PBEsol run on (111) superlattice composed of the perovskites SrTiO3 and CaHfO3, period of 3 + 1 cation planes, relaxed to zero stress (remark: not checked against measurements) finished: energy with respect to 0.75 SrTiO3 + 0.25 CaHfO3 in their perovskite phases = 90.7 meV per formula unit